r²SCAN gives an ordered alloy formed by replacing 1 out of every 16 Ru atoms with V in ruthenium [P63/mmc] (neutral Ru15V supercell, space group P-6m2, uniaxial tension along [0001], all other stress components relaxed) a [2-1-10] lateral strain at a longitudinal tensile strain of 10.5% of -1.8 %, a [2-1-10] lateral strain at a longitudinal tensile strain of 11.1% of -1.9 %, a [2-1-10] lateral strain at a longitudinal tensile strain of 12.5% of -2.2 % and a [2-1-10] lateral strain at a longitudinal tensile strain of 15% of -2.8 %.